As on Si's site next to Sc on Si's site in 4H-SiC (P63mc) (4H polytype, charge +1, spin 1/2, on the hexagonal site of Si and the quasi-cubic site of Si, about Cs symmetry, nucleus: C with 4 Si at 1.87 to 1.90 Å, 2.79 Å from the atom with the most spin, mean of 2 alike) was studied in HSE, where its smallest-magnitude principal value of the ¹³C hyperfine tensor equals 9.32 MHz, its ¹³C hyperfine principal value A_2 (intermediate in magnitude) equals 9.48 MHz, its largest-magnitude principal value of the ¹³C hyperfine tensor equals 32.0 MHz and its core-polarization contribution to the ¹³C isotropic hyperfine coupling constant equals -8.03 MHz.